{"compound": "Ag₃GeO₄", "space_group": "No. 218", "method": "DFT-r2SCAN", "frequency of the softest of the zone-centre optic and cell-doubling modes calculated with r2SCAN [cm^-1]": -18}
{"compound": "SnZnCuAgTe₄", "space_group": "No. 82", "system": "element: Cu", "method": "DFT-r2SCAN", "frequency of the softest of the zone-centre optic and cell-doubling modes calculated with r2SCAN [cm^-1]": 32}